Relaxed structures from a DFT study of the reaction GeCl2(g) + Cl* → GeCl3* (insertion in a surface bond) at a surface Ge atom on Cl-covered Ge(110)

They can include metastable forms and reference structures, such as a clean host or a free molecule. Learned potentials proposed many of the starting structures, and made any amorphous part.

A slab (Cl14Ge61H12), relaxed in r2SCAN+rVV10 with the first 24 atoms held:
87
Lattice="12.0007 0 0 0 11.3144 0 0 0 27.5" pbc="T T F"
H 0 0.889 6
H 4 0.889 6
H 8.001 0.889 6
H 2 3.354 6
H 6 3.354 6
H 10.001 3.354 6
H 0 6.546 6
H 4 6.546 6
H 8.001 6.546 6
H 2 9.011 6
H 6 9.011 6
H 10.001 9.011 6
Ge 0 0 7.257
Ge 4 0 7.257
Ge 8.001 0 7.257
Ge 2 4.243 7.257
Ge 6 4.243 7.257
Ge 10.001 4.243 7.257
Ge 0 5.657 7.257
Ge 4 5.657 7.257
Ge 8.001 5.657 7.257
Ge 2 9.9 7.257
Ge 6 9.9 7.257
Ge 10.001 9.9 7.257
Ge -0.001 1.423 9.22
Ge 3.999 1.422 9.22
Ge 8 1.421 9.222
Ge -0.001 7.078 9.223
Ge 4 7.08 9.22
Ge 8 7.079 9.22
Ge 1.999 2.833 9.252
Ge 6 2.832 9.251
Ge 10 2.833 9.254
Ge 1.999 8.489 9.251
Ge 6 8.489 9.252
Ge 10 8.489 9.251
Ge 4 5.654 11.19
Ge 8 5.657 11.194
Ge 11.999 5.656 11.199
Ge 3.999 11.309 11.19
Ge 8.001 11.31 11.194
Ge 11.999 11.311 11.19
Ge 1.998 4.249 11.261
Ge 6.002 4.249 11.259
Ge 9.999 4.248 11.264
Ge 1.999 9.903 11.259
Ge 6 9.903 11.262
Ge 10.001 9.903 11.258
Ge 4 1.433 13.143
Ge 11.995 1.434 13.144
Ge 3.999 7.098 13.143
Ge 8 7.096 13.149
Ge 8.003 1.43 13.152
Ge 11.999 7.093 13.158
Ge 1.997 2.809 13.262
Ge 6.002 2.809 13.26
Ge 9.999 2.82 13.275
Ge 1.997 8.477 13.271
Ge 6 8.477 13.274
Ge 10 8.478 13.27
Ge 3.998 5.619 15.045
Ge 8.005 5.656 15.082
Ge 11.998 5.653 15.094
Ge 4 11.308 15.073
Ge 7.998 11.303 15.085
Ge 11.999 11.307 15.074
Ge 1.989 4.304 15.219
Ge 6.012 4.31 15.212
Ge 10 4.316 15.238
Ge 2 9.978 15.225
Ge 5.997 9.972 15.234
Ge 10 9.972 15.229
Cl 0.001 1.216 16.831
Cl 3.999 1.207 16.836
Cl 3.994 6.853 16.821
Cl 7.996 1.198 16.851
Cl 0.031 6.828 16.879
Cl 7.97 6.846 16.856
Cl 2.011 3.767 17.307
Cl 5.999 3.766 17.298
Cl 9.986 3.763 17.315
Cl 2.011 9.399 17.29
Cl 5.977 9.397 17.3
Cl 10.012 9.389 17.294
Ge 4.027 5.693 19.631
Cl 5.802 6.947 19.979
Cl 2.438 7.158 20.048

A slab (Cl14Ge61H12), relaxed in r2SCAN+rVV10 with the first 24 atoms held:
87
Lattice="12.0007 0 0 0 11.3144 0 0 0 27.5" pbc="T T F"
H 0 0.889 6
H 4 0.889 6
H 8.001 0.889 6
H 2 3.354 6
H 6 3.354 6
H 10.001 3.354 6
H 0 6.546 6
H 4 6.546 6
H 8.001 6.546 6
H 2 9.011 6
H 6 9.011 6
H 10.001 9.011 6
Ge 0 0 7.257
Ge 4 0 7.257
Ge 8.001 0 7.257
Ge 2 4.243 7.257
Ge 6 4.243 7.257
Ge 10.001 4.243 7.257
Ge 0 5.657 7.257
Ge 4 5.657 7.257
Ge 8.001 5.657 7.257
Ge 2 9.9 7.257
Ge 6 9.9 7.257
Ge 10.001 9.9 7.257
Ge -0.001 1.423 9.22
Ge 4 1.422 9.222
Ge 8 1.422 9.221
Ge 0 7.078 9.222
Ge 4 7.081 9.217
Ge 8 7.078 9.221
Ge 1.999 2.832 9.252
Ge 6 2.832 9.251
Ge 10 2.833 9.253
Ge 1.999 8.489 9.252
Ge 6.001 8.49 9.253
Ge 10 8.488 9.251
Ge -0.001 5.655 11.196
Ge 4.001 5.654 11.185
Ge 8 5.656 11.195
Ge 4 11.31 11.194
Ge 8.001 11.311 11.192
Ge 11.999 11.311 11.189
Ge 1.999 4.248 11.261
Ge 6.001 4.247 11.26
Ge 10 4.248 11.264
Ge 1.999 9.905 11.262
Ge 6.001 9.905 11.262
Ge 10 9.904 11.259
Ge 8.001 1.431 13.149
Ge 11.997 1.431 13.146
Ge 4 7.099 13.133
Ge 4.001 1.431 13.151
Ge 8.001 7.096 13.151
Ge 11.998 7.095 13.151
Ge 1.998 2.808 13.264
Ge 6.001 2.812 13.265
Ge 10 2.817 13.274
Ge 1.998 8.475 13.272
Ge 6.001 8.478 13.274
Ge 10 8.48 13.272
Ge 3.999 5.625 15.032
Ge 11.997 5.649 15.079
Ge 8.001 5.654 15.082
Ge 0.002 11.306 15.078
Ge 4.003 11.309 15.088
Ge 7.997 11.308 15.083
Ge 1.992 4.309 15.215
Ge 6.008 4.31 15.219
Ge 9.998 4.315 15.235
Ge 2.003 9.974 15.231
Ge 5.999 9.971 15.238
Ge 10 9.977 15.232
Cl 0.012 1.223 16.831
Cl 7.988 1.217 16.84
Cl 3.993 6.872 16.794
Cl 3.999 1.205 16.853
Cl 7.983 6.849 16.854
Cl 0.016 6.852 16.852
Cl 2.027 3.776 17.302
Cl 5.976 3.778 17.298
Cl 9.998 3.764 17.312
Cl 2 9.418 17.311
Cl 5.994 9.401 17.308
Cl 10 9.407 17.304
Ge 3.655 6.01 19.853
Cl 5.707 6.77 20.017
Cl 4.023 3.885 20.265
